Computed values

formula  symmetry  system  theory  formation energy [eV]
Zr₃NiPt₂  Cmcm  neutral V(Ni), Ni-rich growth conditions  r²SCAN  2.2
Ca3TbAu2As4  R-3m  neutral Tb vacancy, Tb-rich  r²SCAN  5.6
HfCu₄Ag  F-43m  neutral V(Cu), Cu-rich growth conditions  r²SCAN  1.3
Bi4GeSe7  P-3m1  neutral Se vacancy, Se-rich  r2SCAN+D4  1.8
zinc pyroarsenate  P2₁/c  neutral V(O), O-rich growth conditions  r²SCAN  1.9
perovskite calcium ferrate(IV)  Pnma  neutral V(O), O-rich growth conditions  r2SCAN+U  1.0
Li₆UHf₂N₆  P-31m  neutral V(N), N-rich growth conditions  r²SCAN  4.3
TiFePt2  Pmmn  neutral Fe vacancy, Fe-rich  r²SCAN  1.1
AlSiCN  P3m1  neutral V(N), N-rich growth conditions  r²SCAN  5.2
Y₈AlSi₂O₁₆(AsO₄)  P1  neutral V(O), O-rich growth conditions  r²SCAN  2.0
Gd₅Rh₁₁  F-43m  neutral V(Rh), Rh-rich growth conditions  r²SCAN  0.2
Na2Ca6Mn8Si15H3O42(BO3)  P1  neutral Si vacancy, Si-rich  r2SCAN+U  0.9